DFT results

formula & case & functional & remark & mean separation of the defect's magnesium atom from 3 neighbouring carbon atoms [Å] \\
\hline
4H-silicon carbide & complex of chlorine incorporated on the carbon sublattice and magnesium incorporated on the silicon sublattice, 4H polytype, charge state +1, point group Cs & PBEsol at r2SCAN's lattice & the structure may be metastable in r2SCAN & 2.015 \\